compound & symmetry & system & method & remark & result \\
\hline
InBSb₂ & P-4m2 & - & LAK & - & volume 27.4 Å³ per atom \\
Cr3Si-type Mo₃Ir & - & on the lattice of Nb3Ir & DFT-LDA & doubtful & density of states within about 0.2 eV of the Fermi level 1.244 states/eV per atom \\